Task: estimate the r²SCAN ΔSCF on r²SCAN+rVV10 geometries result for a surface Cu atom (bonded to H and O, and to Si of the adsorbate; 0.6 Å below the adsorbate-free surface's top heavy atom; one of 2 alike) beside reacted Si2H6 (split into SiH3 (on Cu and O) and SiH3 (on Cu)) on bare Cu2O(111) (coverage 0.81 per nm²) (remark: its lab check passed, but had no case like this; another termination may be more stable; the surface is metastable, as it has a lower form; includes a rearrangement of the slab; other products may be lower; less sure for a transition metal in a compound).
Answer: core-level Cu 2p3/2 binding-energy shift (relative to the substrate's own line) 0.90 eV, initial-state part of the Cu 2p3/2 shift (relative to the substrate's own line) 0.64 eV and final-state (screening) part of the Cu 2p3/2 shift (relative to the substrate's own line) 0.26 eV